Computed values

At the r2SCAN meta-GGA level, trigonal N2 Nb1 Ti1 (space group P-3m1, No. 164) shows an energy of formation of -1.58 eV per atom.